* TiSi (titanium monosilicide) [Cmmm, no. 65], (010) surface plane, 16.4 Å thick: PET-OMat-S (machine-learned potential) surface energy 1.02 J/m2
* Sn3STe2(10-10) slab [P-3m1, no. 164], 11.2 Å thick: PBEsol surface energy 0.40 J/m2
* Ni (nickel), (001) surface plane, 8.7 Å thick: EAM (force field) surface energy 1.75 J/m2; vs lab value: Ni (Fm-3m): mean surface energy 1.81 J/m² (at the melting point)
* RhCo(10-10) slab [R-3m, no. 166], 3.8 Å thick: PBE surface energy 2.20 J/m2
* HfZrC2(110) slab [P4/mmm, no. 123], 4.6 Å thick: PBE surface energy 1.82 J/m2
* Fe2Pt3Ni(001) slab [P2/m, no. 10], 13.2 Å thick: RPBE (remark: doubtful: it includes the strain energy of another functional's geometry) surface energy 1.57 J/m2
* TaNb2N3(010) slab [Amm2, no. 38], 5.9 Å thick: PBEsol surface energy 3.24 J/m2
* TiO2 (titanium dioxide) [Pnma, no. 62], (001) surface plane, 9.0 Å thick: r2SCAN surface energy 0.84 J/m2; vs lab value: TiO2 (rutile, P42/mnm): mean surface energy 2.2 J/m² (calorimetry)
* cubic tin dioxide(001) slab [Pa-3, no. 205], 5.2 Å thick: rigid-ion Morse (force field) surface energy 2.15 J/m2
* PtPdGe2(100) slab [Pmn2_1, no. 31], 5.5 Å thick: MACE-MPA-0 (machine-learned potential) surface energy 1.07 J/m2
* Cd2ZnSTe2(010) slab [Cm, no. 8], 4.4 Å thick: LDA (remark: doubtful: it includes the strain energy of another functional's geometry) surface energy 0.33 J/m2
* PtInGa(110) slab [F-43m, no. 216], 11.1 Å thick: WC (remark: doubtful: it includes the strain energy of another functional's geometry) surface energy 1.05 J/m2